{"formula": "strontium tin titanium oxide SrSnTi₂O₆", "sg": "P4/mmm", "case": "2 GPa", "xc": "DFT-PBEsol", "theoretical band gap [eV]": 1.47}
{"formula": "PdCuAl₂ intermetallic", "sg": "P3̄m1", "xc": "DFT (r2SCAN)", "theoretical band gap [eV]": 0.00}
{"formula": "2H-SnS₂", "sg": "P3̄m1", "xc": "HSE06@PBE", "theoretical band gap [eV]": 2.05, "experimental value": "band gap 2.1 eV (n-type)"}
{"formula": "HfSi₂N₄", "sg": "Cc", "case": "6 GPa", "xc": "HSE06@PBE", "theoretical band gap [eV]": 3.25}
{"formula": "GeSi₂O₆", "sg": "C222", "case": "[001] axis strained by +2%, remaining dimensions unchanged", "xc": "PBE0@PBE", "theoretical band gap [eV]": 6.80}
{"formula": "ordered In₀.₅Ga₀.₅Se", "sg": "I222", "case": "-0.5% [010] uniaxial strain", "xc": "DFT-PBE", "theoretical band gap [eV]": 0.00}
{"formula": "SnGeO2", "sg": "P4mm", "xc": "rVV10", "theoretical band gap [eV]": 0.92}
{"formula": "GaAlN2", "sg": "P3m1", "xc": "HSE06@PBE", "theoretical band gap [eV]": 4.11}
{"formula": "PbSiBr₆", "sg": "C2", "xc": "B3PW91", "theoretical band gap [eV]": 3.30}
{"formula": "TiGeSiO₆", "sg": "P2", "case": "-2% biaxial strain parallel to (001)", "xc": "hybrid DFT (HSE06)", "theoretical band gap [eV]": 6.11}
{"formula": "Al₂GeO₅", "sg": "Pnma", "xc": "hybrid DFT (HSE06)", "theoretical band gap [eV]": 5.75}
{"formula": "high quartz (SiO₂)", "case": "-0.5% biaxial strain parallel to (0001)", "xc": "PBE+D3(BJ)", "theoretical band gap [eV]": 5.65, "experimental value": "unstrained SiO2 (phase not stated): band gap 9.0 eV (indirect)"}
{"formula": "In₆PtGe₂O₉", "sg": "Fm3̄m", "xc": "HSE06@PBE", "theoretical band gap [eV]": 2.26}
{"formula": "magnesium cadmium zinc sulfide MgCd₂ZnS₄", "sg": "R3m", "xc": "DFT-PBEsol", "theoretical band gap [eV]": 1.51}
{"formula": "HfSi2O6", "sg": "C222", "xc": "HSE03", "theoretical band gap [eV]": 6.36}
{"formula": "WSi4C5", "sg": "R3m", "xc": "DFT-PBEsol", "theoretical band gap [eV]": 0.00}
{"formula": "aluminum scandium indium nitride AlSc₄InN₆", "sg": "C2/m", "xc": "hybrid DFT (HSE06)", "theoretical band gap [eV]": 2.09}
{"formula": "La3Si7", "sg": "Cmmm", "xc": "DFT-PBE", "theoretical band gap [eV]": 0.00}
{"formula": "ordered Si₀.₅Ge₀.₅C", "sg": "P6̄m2", "xc": "hybrid DFT (HSE06)", "theoretical band gap [eV]": 1.97}
{"formula": "Bi₂OSe₂", "case": "sheet", "xc": "DFT-PBE", "theoretical band gap [eV]": 1.04}
{"formula": "willemite-II Si₃N₄", "xc": "PBE0", "theoretical band gap [eV]": 6.26, "experimental value": "Si3N4 (amorphous): band gap 5.0 eV (298 K)"}
{"formula": "Ge₂C", "sg": "P3m1", "xc": "rSCAN", "theoretical band gap [eV]": 0.00}
{"formula": "BiSbSeTe₂", "sg": "R3m", "case": "+3.6% biaxial strain parallel to (0001)", "xc": "PBE0@PBE", "remark": "doubtful: the step to a band edge, which was taken from another method's bands, may not hold here", "theoretical band gap [eV]": 0.28}
{"formula": "Hf3Si3N8", "sg": "R3", "xc": "HSE06@PBE", "theoretical band gap [eV]": 4.09}